With B2GP-PLYP-D3(BJ)//ωB97X-D3(BJ), we obtain for the gas-phase electron-impact dissociative ionization e + Rh(CO)3(NO) → Rh(CO)3⁺ + NO + 2e (remark: not checked against measurements) a minimum energy thermochemically required for the reaction at 0 K of 9.94 eV.

With LAK on r²SCAN geometries, we obtain for a Ga atom (bonded to 4 O; 2.65 Å from the defect) at an O vacancy (charge +2; the missing O was bonded to 1 In and 2 Ga; nearest metals Ga at 1.9 Å, In at 2.5 Å, Ga at 2.7 Å, In at 3.4 Å and Ga at 3.5 Å) in amorphous In-Ga oxide (In:Ga = 1:1) (remark: such values missed their lab check; a learned potential made the glass; includes a lasting rearrangement of the glass) a ⁷¹Ga quadrupole coupling constant (C_Q) of -23.8 MHz.

With r²SCAN+rVV10, we obtain for the reaction PH* → P* + H* (decomposition of an adsorbed fragment; the group's H moves to a surface Si atom that is two bonds from its site) bridging the two atoms of one dimer (Si and Si) on otherwise clean Si0.5Ge0.5(001)(2×1) of an unrelaxed epilayer lattice-locked to silicon, −2.0% biaxial strain (2.36 nm² slab cell) (remark: one random arrangement of the alloy) a TS distance between the H and Si atoms that become bonded of 1.68 Å, a transition-state interatomic distance of the P–H bond broken in the reaction of 2.06 Å and a lower bound on ν‡ (imaginary mode, absolute value) of 731 cm-1.

With HSE06 hybrid DFT, we obtain for tetragonal Zr3Al2 in P4_2/mnm, #136 (geometry optimized at the r²SCAN level) a mean Fermi velocity vF of 2.94 ×10⁵ m/s.

Calculations on the gas-phase dissociative ionization e⁻ + SiMe(OEt)2 → SiMe(OEt)⁺ + OEt + 2 e⁻ with CCSD(T)//ωB97X-D3(BJ) (remark: not checked against measurements; a structure keeps a stray imaginary mode) yield a minimum energy thermochemically required for the reaction at 0 K of 11.24 eV.

Calculations on hexagonal Zr5GeSb3 in P6_3/mcm, #193 (geometry optimized at the r²SCAN level) with r²SCAN+SOC yield a ρλ along the a axis at constant λ of 33.0 ×10⁻¹⁶ Ω m², a (ρ₀λ)_c, constant mean free path of 18.5 ×10⁻¹⁶ Ω m² and a ρλ product (constant mean free path, from the direction-averaged conductivity) of 26.1 ×10⁻¹⁶ Ω m².

With ωB97X-D3(BJ), we obtain for the product complex of the gas-phase protolysis Pt(acac)2 + HI → Pt(acac)I + Hacac (singlet; Hacac: acetylacetone (enol), acac: acetylacetonate) a H–O distance (bond formed in the reaction) of 0.99 Å and a H-O Mayer bond order (bond formed by the reaction) of 0.91.

Calculations on Zn on Ga's site in zinc-blende GaSb in F-43m (in the growth that favours it most, with chemical potentials relative to the elements of 0 eV for Zn and -0.3 eV for Ga) with r²SCAN+rVV10 with HSE06 band edges (remark: an unsure finite-size correction; not checked against measurements) yield an E_f(q = -1, EF = E_VBM) of 0.31 eV and a formation energy with the Fermi level at midgap of -0.13 eV.